DFT results

Crystal & Space group & System & Functional & Workfunction [eV] \\
\hline
TiMoN2 & P63/mmc & (10-12) surface & r2SCAN & 4.18 \\
(0001) B₂Fe₇Sc₃ surface & R3̄m & - & r2SCAN & 3.08 \\
(011) Hf₃InN surface & Cmcm & - & PBEsol & 3.83 \\
(110) L12 Cu₃Pt surface & - & - & r2SCAN & 4.71 \\